Simulation summary

Compound, Case, Method, Remark, Energy change of the overall reaction per etched atom [eV]
amorphous Al2O3 with 7.2 F per nm², "reaction Al* + 3 F* + CO(g) → Al vacancy + AlF3(CO)(g) at a top Al atom (originally bonded to 2 O and 2 F), 1.11 nm² cell", HSE06-D3(BJ)//r²SCAN+rVV10, "not checked against measurements; one patch of a glass that a learned potential made; the surface is metastable, as it has a lower form", 2.52